First-principles data

CoFe2Ge in F-43m, cubic, Ru incorporated on the Ge sublattice (Ru_{Ge}), 1 out of 8 by EV93 → D(E) averaged from about 0.4 eV below to about 0.4 eV above EF 0.652 states/eV per atom, spin polarisation in the vicinity of the Fermi level -8.99 %, largest single-site spin moment (m_max) 2.702 μB
Nb2CN in P-6m2, O substituting for N (site 2 of 2), 1 in 12 by PBEsol → D(E) averaged from about 0.4 eV below to about 0.4 eV above EF 0.448 states/eV per atom
Al3Co2Ir in P4/mmm, tetragonal, neutral Ir-on-Al antisite (Ir_{Al}) (next to 6 Al and 8 Co), simulation box of 24 atoms by HSE06 → D(E) averaged from about 0.4 eV below to about 0.4 eV above EF 0.221 states/eV per atom, spin polarisation in the vicinity of the Fermi level 7.21 %, net spin magnetization integrated over the cell 9.029 μB, largest single-site spin moment (m_max) 1.314 μB
AlGa3Zn4Ca2 in P-4m2, tetragonal by r²SCAN → D(E) averaged from about 0.4 eV below to about 0.4 eV above EF 0.318 states/eV per atom
TiNiSi in P-62m by LDA → D(E) averaged from about 0.4 eV below to about 0.4 eV above EF 0.684 states/eV per atom
CuAg2SbS4 in I-42m, tetragonal by optPBE-vdW (remark: doubtful: the average over energy may be far from the value at the Fermi level itself, and can even change the other way) → D(E) averaged from about 0.4 eV below to about 0.4 eV above EF 0.218 states/eV per atom
PdPt6Fe7 in P4/mmm, tetragonal by PBEsol → D(E) averaged from about 0.4 eV below to about 0.4 eV above EF 0.768 states/eV per atom, spin polarisation in the vicinity of the Fermi level -34.18 %, shear modulus (VRH average) 107.3 GPa, VRH-averaged elastic modulus E 277.7 GPa, C11 418.8 GPa, C12 86.82 GPa
211 MAX phase AlTa2C, Hg incorporated on the Al sublattice (Hg_{Al}), 1 out of 8 by HSE12 → D(E) averaged from about 0.4 eV below to about 0.4 eV above EF 0.249 states/eV per atom